Mg3Zn5S6Se2 in P3m1 by DFT (r2SCAN) → volume 21.4 Å³/atom
SiH4 in C2/c, at p = 4 GPa by HSE06+D3 (remark: doubtful: two programs disagree under rev-vdW-DF2) → volume 9.1 Å³/atom
selenospinel CuRh2Se4 by DFT (LDA) → volume 18.6 Å³/atom
Fe6GaIn in P4/mmm by rMS-RPBEl → volume 12.8 Å³/atom